BST50 (BaSrTi2O6) (Pm) was studied in PBEsol, where its m_e* equals 0.64 mₑ.
Within PBE+D3(BJ), WMoS2Se2 (P-6m2) (biaxially strained by +1% in the (0001) plane, cell otherwise fixed) is found to have a strain energy of 2.965 meV/atom and a ⟨σ_∥⟩ (tension positive) of 2.518 GPa.
rhombohedral potassium niobate was studied in GW (G0W0@PBE), where its calculated E_g equals 3.85 eV.
TiSi3O8 (Immm) was studied in PBE (remark: doubtful: it includes the strain energy of another functional's geometry), where its ΔH_f equals -2.61 eV per atom.
IrCo2NiAl4 (Pmmm) ((001)-plane biaxial strain: -1.5%) was studied in PBEsol, where its a equals 2.848 Å, its cell length b equals 5.662 Å, its c-axis length equals 5.925 Å, its mass density equals 8.285 g/cm^3, its average nearest-neighbour interatomic distance equals 2.466 Å and its min. Co–1NN distance equals 2.436 Å.
Within PET-MAD-S 1.6 (machine-learned potential), magnesite (magnesium carbonate) (R-3c) ((0001)-plane biaxial strain: +1%) is found to have a minimum optical phonon frequency ω_min at the Γ point (imaginary modes negative) of 210.0 cm^-1.
Within PW91, ordered Zr0.25Ti0.75O2 (C222) ((010)-plane biaxial strain: +1.6%) (remark: doubtful) is found to have a reciprocal of the direction-averaged inverse hole effective mass of 2.297 mₑ.
Within PBE, W2TeO9 (Cmmm) (remark: doubtful) is found to have a m_e* of 0.26 mₑ.
Within PET-OMAD-S (machine-learned potential), InB2N3 (Cmc21) (+1.5% biaxial strain in the (100) plane, other dimensions held) (remark: without LO-TO splitting) is found to have a highest optical phonon frequency at Γ of 998 cm^-1.
MnSnSe3 (R3) was studied in PBEsol, where its magnetization M equals 0.69 μ_B/atom.
MnFeCo (I4mm) (-2% uniaxial deformation along [100]) was studied in PBEsol, where its density of states within about 0.2 eV of the Fermi energy equals 1.143 states/eV per atom, its average Fermi velocity equals 2.739 10⁵ m/s, its largest local magnetic moment (spin contribution) equals 2.366 μB, its strain energy equals 2.130 meV/atom and its stress along the uniaxial loading direction (positive for tension) equals -3.137 GPa.
Mo2SSe2Te (P2_1/m) (biaxially strained by +2.4% in the (001) plane, cell otherwise fixed) was studied in LAK, where its m_e* equals 0.71 mₑ.
Within PET-MAD-S 1.6 (machine-learned potential), W2MoSi6 (C222) ((010)-plane biaxial strain: -0.5%) is found to have a volume per atom of 13.2 Å³/atom.
ordered LiCl0.8Br0.2 (Immm) (biaxially strained by +2.4% in the (010) plane, cell otherwise fixed) was studied in PBEsol, where its strain energy equals 3.979 meV/atom and its ⟨σ_∥⟩ (tension positive) equals 1.653 GPa.
Within SCAN, GaKO2 (P6_3/mmc) is found to have a calculated lowest direct band-gap energy E_dir of 1.852 eV.
Within PBEsol, vanadium monoselenide (VSe) (Cmcm) (external pressure of 4 GPa) is found to have a distance from vanadium to the furthest atom in its first coordination sphere of 2.534 Å and a volume strain ε_V of -4.141 %.
Within PBE, Sr2GaMnO5F (Pmmm) (+3% shear strain between [100] and [001]) (remark: not the ground state; doubtful) is found to have a density of states within about 0.2 eV of the Fermi energy of 0.097 states/eV per atom and a near-E_F spin polarization of 70.24 %.
Within PBEsol, Cd3Hg3S5Se (P3m1) (-3% biaxial strain in the (0001) plane) is found to have a volume per atom of 24.9 Å³/atom.
Within PBE+D3(BJ), 1T'-tantalum ditelluride ((001)-plane biaxial strain: +1.6%) is found to have a distance from tellurium to the furthest atom in its first coordination sphere of 2.892 Å and a strain perpendicular to the (001) plane of -0.479 %.
Ti2Nb3VN6 (P3m1) was studied in LAK, where its density of states within about 0.4 eV of the Fermi energy equals 0.478 states/eV per atom.
Mg2ZnO3 (P-3m1) (+1.6% uniaxial deformation along [1-100]) was studied in rigid-ion Morse (force field), where its strain energy equals 1.920 meV/atom and its stress along the uniaxial loading direction (positive for tension) equals 4.076 GPa.
HgSbSe2 (R-3m) was studied in LDA (VWN), where its density of states within about 0.2 eV of the Fermi energy equals 0.519 states/eV per atom and its average Fermi velocity equals 6.643 10⁵ m/s.
Within PBEsol, L12 LaSn3 (Pm-3m) (+1.5% uniaxial strain along [001]) is found to have a mass density of 7.720 g/cm^3, an average nearest-neighbour interatomic distance of 3.329 Å, a min. Sn–1NN distance of 3.329 Å, a distance from tin to the furthest atom in its first coordination sphere of 3.363 Å and a mean transverse strain ε_trans of -0.489 %.
Sn2Pb3Si3 (Pm) was studied in PET-OMat-S (machine-learned potential) (remark: doubtful: it relaxed to a cell whose proportions differ from the given one's by over 8%), where its ΔH_f equals 0.29 eV per atom.